First-principles data

compound & case & theory & remark & energy of the transition state less that on the clean surface, both relative to the gas [eV] \\
\hline
the reaction Zn(C2H5)2* → Zn(C2H5)* + C2H5* on Ru(0001) precovered with 3.1 Me-amd per nm² & 1.59 nm² cell, Me-amd: N,N'-dimethylacetamidinate & optB88-vdW//rev-vdW-DF2 & the same calculation in rev-vdW-DF2 missed its lab check on clean surfaces' barriers; the clean surface's cell may differ in width; the clean surface's value is doubtful & 0.53 \\